Calculated properties

Calculations on Ba2AgCuS2F2 [P-4m2] with r2SCAN yield a me* in the ab plane of 0.39 m₀ and an effective electron mass in the c direction of 0.54 m₀.